{"compound": "amorphous Nb2O5", "system": "reaction Nb-O + H2 → Nb-H + H-O of one molecule with one Nb-O bond, at one 2 Å bond picked as typical, with the attacked Nb bonded to 6 O, and the leaving O to 2 Nb at an angle of 163° to the bond, with the molecule beside it, before it reacts", "method": "r2SCAN+rVV10", "remark": "a learned potential made the glass", "Nb–O distance (attacked atom to leaving atom) [angstrom]": 2.01, "Nb(attacked)–H(attacking, from the molecule) distance [angstrom]": 3.67, "d(H_attacking–H_transferred) [angstrom]": 0.74, "distance of the transferred hydrogen atom from the leaving oxygen atom [angstrom]": 2.40}